Simulation summary

In5AlN3As3 in Cm; DFT-PBE; near-Fermi-level density of states (DOS, window half-width ≈ 0.4 eV) 0.068 states/eV per atom
Mo6PbS8 Chevrel phase, biaxial ε_∥ = -1.5%, (0001) plane; DFT (LDA) (remark: doubtful); near-Fermi-level density of states (DOS, window half-width ≈ 0.4 eV) 0.453 states/eV per atom
Cu12Sn2SiGe in #42, biaxial ε_∥ = -2%, (010) plane; DFT-PBE; near-Fermi-level density of states (DOS, window half-width ≈ 0.4 eV) 0.255 states/eV per atom; average in-plane normal stress (+ tensile, − compressive) -2.884 GPa
Rh6B2Sn5 in #189, uniaxially strained by -0.8% along [11-20]; DFT-PBE; near-Fermi-level density of states (DOS, window half-width ≈ 0.4 eV) 0.308 states/eV per atom
Si2GeSn in #8, uniaxially strained by -3.6% along [100]; DFT (LDA); near-Fermi-level density of states (DOS, window half-width ≈ 0.4 eV) 0.134 states/eV per atom; E(ε) − E(0) 11.74 meV per atom; uniaxial stress (tension positive) -4.412 GPa
NbW3Se5Te3 in #8, biaxial ε_∥ = +2%, (100) plane; rev-vdW-DF2 (remark: doubtful); near-Fermi-level density of states (DOS, window half-width ≈ 0.4 eV) 0.301 states/eV per atom
zinc manganese nitride Zn2Mn2N in #65; DFT-PBE; near-Fermi-level density of states (DOS, window half-width ≈ 0.4 eV) 0.604 states/eV per atom; largest atomic spin magnetic moment 3.582 Bohr magnetons
SnSSe in #156, same cell size and shape as MoSSe; DFT (LDA); near-Fermi-level density of states (DOS, window half-width ≈ 0.4 eV) 0.535 states/eV per atom